Simulation summary

| crystal | symmetry | system | theory | result |
|---|---|---|---|---|
| Al₅Ti₂Hf | I4/mmm, No. 139 | (101) facet | r²SCAN | work function φ 4.21 eV |
| Ni₂Ba₃O₇ | I4/mmm, No. 139 | - | r²SCAN | calculated electronic band gap 0.00 eV |